{"compound": "Y2GeO5", "space_group": "P21/c", "method": "DFT (r2SCAN)", "ratio of bulk to shear moduli (K/G)": 2.51, "longitudinal sound velocity vL [km s⁻¹]": 6.08, "sound velocity vT (shear mode) [km s⁻¹]": 3.10, "average sound speed v_avg [km s⁻¹]": 3.47, "Debye temperature (ΘD) [K]": 435, "minimal lattice thermal conductivity (k_min) [W/m-K]": 1.2}
{"compound": "Sr3MgGe2O8", "space_group": "P-3m1", "method": "DFT (r2SCAN)", "ratio of bulk to shear moduli (K/G)": 1.70, "longitudinal sound velocity vL [km s⁻¹]": 6.08, "sound velocity vT (shear mode) [km s⁻¹]": 3.49, "average sound speed v_avg [km s⁻¹]": 3.88, "Debye temperature (ΘD) [K]": 484, "minimal lattice thermal conductivity (k_min) [W/m-K]": 1.3}
{"compound": "MnFe2Rh3", "space_group": "P4/mmm", "method": "DFT (r2SCAN)", "remark": "metallic, and in good metals electrons carry most of the heat", "ratio of bulk to shear moduli (K/G)": 1.84, "longitudinal sound velocity vL [km s⁻¹]": 5.94, "sound velocity vT (shear mode) [km s⁻¹]": 3.34, "average sound speed v_avg [km s⁻¹]": 3.71, "Debye temperature (ΘD) [K]": 462, "minimal lattice thermal conductivity (k_min) [W/m-K]": 1.2}
{"compound": "Sc₄SnO", "space_group": "C2/c, #15", "method": "DFT (r2SCAN)", "remark": "metallic, and in good metals electrons carry most of the heat", "ratio of bulk to shear moduli (K/G)": 1.92, "longitudinal sound velocity vL [km s⁻¹]": 5.52, "sound velocity vT (shear mode) [km s⁻¹]": 3.06, "average sound speed v_avg [km s⁻¹]": 3.41, "Debye temperature (ΘD) [K]": 378, "minimal lattice thermal conductivity (k_min) [W/m-K]": 0.90}